Compound; Symmetry; System; Method; ⟨dNN⟩ [Å]; Extent of the slab's atomic coordinates along the surface normal [Å]; Smallest interatomic separation [Å]
ordered GaP0.5As0.5; #12; (001) facet, 20.0 Å thick film; PBEsol; 2.374; 17.64; 2.327